SnSeTe [I212121] by DFT-PBEsol (remark: doubtful: it relaxed to a cell whose proportions differ from the given one's by over 8%) => heat of formation -0.15 eV/atom
Pb2Cd2SnSe5 [P-1], P-1 order with 60% unlike pairs by DFT-PBEsol => heat of formation -0.48 eV/atom